DFT results

Task: estimate the r2SCAN+rVV10 result for B3-type Al$_{0.75}$Sc$_{0.25}$N with cation-site occupancies of 8.33% Mg and 8.33% Ti (fully relaxed, single Al$_{28}$Sc$_{12}$Ti$_4$Mg$_4$N$_{48}$ SQS).
Answer: ECN of Ti 3.9, average bond length l$_{av}$ of Ti 1.923 Å, ECN of N 3.8 and average bond length l$_{av}$ of N 1.949 Å

Task: estimate the r2SCAN+rVV10 result for Al/Nb co-substituted Sr$_5$Ti$_4$O$_{13}$ (Ruddlesden-Popper phase, 1 Al and 1 Nb replacing Ti in 2 f.u.) (minimum-energy configuration among those examined, symmetry C2, at zero applied stress) (remark: not checked against measurements).
Answer: ECoN(Ti) 6, largest Ti displacement magnitude u$_{max}$ from ideal positions 0.11 Å, mean distance between niobium and its coordinating neighbours 1.976 Å, minimum Nb bond distance d$_{min}$ 1.967 Å, ECoN(Nb) 6 and largest Nb displacement magnitude u$_{max}$ from ideal positions 0.01 Å